First-principles data

DFT (PBEsol) predicts that diffusion of the pair of substitutional C and a vacancy on Si sites along the (011) twin boundary in MnP-type NiSi (remark: not checked against measurements) has a segregation energy relative to the same defect in bulk NiSi (negative = favourable) of -0.75 eV.